Crystal	Space group	System	Functional	Remark	Ea for diffusion at constant cv [eV]
Ti2AlN	P63/mmc, no. 194	Fe diffusion via vacancies, on Al's site, paired with a vacancy of Al	RPBE on r2SCAN geometries	the same calculation in r2SCAN missed its lab check	0.79